Calculated properties

compound & space group & theory & result \\
\hline
Hf-Ni-Al compound HfNiAl$_4$ & No. 63 & r2SCAN meta-GGA & mean Bader basin volume (Hf) 16.3 Å³; mean Bader basin volume (Ni) 26.6 Å³; mean Bader basin volume (Al) 12.7 Å³ \\
Sc-Ti-In compound Sc$_5$TiIn$_2$ & No. 38 & r2SCAN meta-GGA & mean Bader basin volume (Sc) 15.3 Å³; mean Bader basin volume (Ti) 26.2 Å³; mean Bader basin volume (In) 38.0 Å³ \\
C12H15NO4S & P-1 & r2SCAN+rVV10 & mean Bader basin volume (C) 10.4 Å³; mean Bader basin volume (H) 6.3 Å³; mean Bader basin volume (O) 16.8 Å³; mean Bader basin volume (N) 13.8 Å³; mean Bader basin volume (S) 5.6 Å³ \\
rubidium sodium manganese chloride RbNaMnCl$_6$ & No. 149 & r2SCAN+U+rVV10 & mean Bader basin volume (Rb) 28.6 Å³; mean Bader basin volume (Na) 9.0 Å³; mean Bader basin volume (Mn) 8.4 Å³; mean Bader basin volume (Cl) 33.2 Å³ \\
mercury aluminum oxide HgAl$_4$O$_7$ & No. 15 & r2SCAN meta-GGA & mean Bader basin volume (Hg) 19.3 Å³; mean Bader basin volume (Al) 3.5 Å³; mean Bader basin volume (O) 16.6 Å³ \\
calcium hafnium oxide Ca$_2$HfO$_4$ & No. 61 & r2SCAN meta-GGA & mean Bader basin volume (Ca) 12.3 Å³; mean Bader basin volume (Hf) 9.8 Å³; mean Bader basin volume (O) 15.4 Å³ \\
monoclinic K2CeGe2O6 & C2/m, No. 12 & r2SCAN+U & mean Bader basin volume (K) 19.5 Å³; mean Bader basin volume (Ce) 15.9 Å³; mean Bader basin volume (Ge) 11.6 Å³; mean Bader basin volume (O) 17.2 Å³ \\
Y-Ir-Zn compound Y$_6$Ir$_5$Zn & No. 71 & r2SCAN meta-GGA & mean Bader basin volume (Y) 14.1 Å³; mean Bader basin volume (Ir) 27.6 Å³; mean Bader basin volume (Zn) 20.4 Å³ \\
Au-Zn-Ga compound AuZnGa$_2$ & No. 11 & r2SCAN meta-GGA & mean Bader basin volume (Au) 22.9 Å³; mean Bader basin volume (Zn) 14.7 Å³; mean Bader basin volume (Ga) 15.9 Å³ \\
tantalum vanadium antimonide TaV$_2$Sb & No. 40 & r2SCAN meta-GGA & mean Bader basin volume (Ta) 17.1 Å³; mean Bader basin volume (V) 12.2 Å³; mean Bader basin volume (Sb) 22.6 Å³ \\
Ba2SrMg2In2 & R-3m & r2SCAN meta-GGA & mean Bader basin volume (Ba) 36.4 Å³; mean Bader basin volume (Sr) 22.3 Å³; mean Bader basin volume (Mg) 15.7 Å³; mean Bader basin volume (In) 59.7 Å³ \\
Hf-Fe-Al compound HfFeAl$_2$ & No. 62 & r2SCAN meta-GGA & mean Bader basin volume (Hf) 15.7 Å³; mean Bader basin volume (Fe) 25.2 Å³; mean Bader basin volume (Al) 11.2 Å³ \\
WSCl$_4$ (tungsten thiotetrachloride) & No. 2 & r2SCAN+U+rVV10 & mean Bader basin volume (W) 12.1 Å³; mean Bader basin volume (S) 28.7 Å³; mean Bader basin volume (Cl) 28.2 Å³ \\
Sr-Mg-Zn-In compound Sr$_2$MgZn$_3$In$_4$ & No. 115 & r2SCAN meta-GGA & mean Bader basin volume (Sr) 20.9 Å³; mean Bader basin volume (Mg) 8.3 Å³; mean Bader basin volume (Zn) 22.8 Å³; mean Bader basin volume (In) 31.9 Å³ \\
Sc2CuAg & Fm-3m & r2SCAN meta-GGA & mean Bader basin volume (Sc) 11.9 Å³; mean Bader basin volume (Cu) 23.2 Å³; mean Bader basin volume (Ag) 27.1 Å³ \\
Zr-Pt-In compound Zr$_4$Pt$_2$In$_5$ & No. 10 & r2SCAN meta-GGA & mean Bader basin volume (Zr) 15.8 Å³; mean Bader basin volume (Pt) 23.2 Å³; mean Bader basin volume (In) 25.2 Å³ \\
lanthanum rhodium phosphide LaRh$_3$P & No. 107 & r2SCAN meta-GGA & mean Bader basin volume (La) 19.3 Å³; mean Bader basin volume (Rh) 17.8 Å³; mean Bader basin volume (P) 13.7 Å³ \\
Cu$_3$Si (tricopper silicide) & No. 194 & r2SCAN meta-GGA & mean Bader basin volume (Cu) 11.1 Å³; mean Bader basin volume (Si) 13.3 Å³ \\
strontium cobalt copper nitride Sr$_2$CoCuN & No. 123 & r2SCAN meta-GGA & mean Bader basin volume (Sr) 19.1 Å³; mean Bader basin volume (Co) 19.7 Å³; mean Bader basin volume (Cu) 29.8 Å³; mean Bader basin volume (N) 14.2 Å³ \\
Ti-Ta-Nb compound TiTa$_2$Nb$_2$ & No. 12 & r2SCAN meta-GGA & mean Bader basin volume (Ti) 12.1 Å³; mean Bader basin volume (Ta) 19.6 Å³; mean Bader basin volume (Nb) 19.0 Å³ \\
GeSiV & No. 153 & r2SCAN meta-GGA & mean Bader basin volume (V) 10.1 Å³; mean Bader basin volume (Ge) 15.5 Å³; mean Bader basin volume (Si) 14.7 Å³ \\
Zr6Pd16Al7 & Fm-3m & r2SCAN meta-GGA & mean Bader basin volume (Zr) 15.1 Å³; mean Bader basin volume (Pd) 20.7 Å³; mean Bader basin volume (Al) 6.6 Å³ \\
Cs$_2$NbS$_2$Te & No. 12 & r2SCAN+rVV10 & mean Bader basin volume (Cs) 40.4 Å³; mean Bader basin volume (Nb) 16.6 Å³; mean Bader basin volume (Te) 56.6 Å³; mean Bader basin volume (S) 37.6 Å³ \\
Ca2CoNi3Ge4 & P-4m2 & r2SCAN meta-GGA & mean Bader basin volume (Ca) 12.9 Å³; mean Bader basin volume (Co) 14.5 Å³; mean Bader basin volume (Ni) 15.3 Å³; mean Bader basin volume (Ge) 18.7 Å³ \\
Sr-Ca-Pt-Zn compound SrCaPt$_2$Zn & No. 44 & r2SCAN meta-GGA & mean Bader basin volume (Sr) 18.5 Å³; mean Bader basin volume (Ca) 14.5 Å³; mean Bader basin volume (Pt) 29.4 Å³; mean Bader basin volume (Zn) 18.8 Å³ \\
CsTlThCl6 & P-31c & r2SCAN+rVV10 & mean Bader basin volume (Cs) 40.9 Å³; mean Bader basin volume (Tl) 33.8 Å³; mean Bader basin volume (Th) 20.1 Å³; mean Bader basin volume (Cl) 34.9 Å³ \\
C$_{12}$H$_{32}$N$_2$O$_{20}$P$_4$Sn$_6$ & No. 2 & r2SCAN+rVV10 & mean Bader basin volume (N) 8.5 Å³; mean Bader basin volume (H) 4.9 Å³; mean Bader basin volume (Sn) 26.0 Å³; mean Bader basin volume (C) 8.0 Å³; mean Bader basin volume (P) 3.1 Å³; mean Bader basin volume (O) 16.5 Å³ \\
GeNa$_2$O$_4$Zn & No. 7 & r2SCAN meta-GGA & mean Bader basin volume (Na) 8.8 Å³; mean Bader basin volume (Zn) 11.3 Å³; mean Bader basin volume (Ge) 8.2 Å³; mean Bader basin volume (O) 17.2 Å³ \\
Pd$_5$Se$_2$Te$_8$ & No. 8 & r2SCAN+rVV10 & mean Bader basin volume (Pd) 17.8 Å³; mean Bader basin volume (Te) 27.0 Å³; mean Bader basin volume (Se) 23.8 Å³ \\
Ca-Ir-Ga compound Ca$_8$IrGa$_2$ & No. 12 & r2SCAN meta-GGA & mean Bader basin volume (Ca) 18.2 Å³; mean Bader basin volume (Ir) 62.8 Å³; mean Bader basin volume (Ga) 57.3 Å³ \\
YO (yttrium monoxide) & No. 70 & r2SCAN meta-GGA & mean Bader basin volume (Y) 24.6 Å³; mean Bader basin volume (O) 15.9 Å³ \\
Nb-Pd-Cu compound NbPd$_4$Cu$_5$ & No. 2 & r2SCAN meta-GGA & mean Bader basin volume (Nb) 12.8 Å³; mean Bader basin volume (Pd) 16.0 Å³; mean Bader basin volume (Cu) 11.7 Å³ \\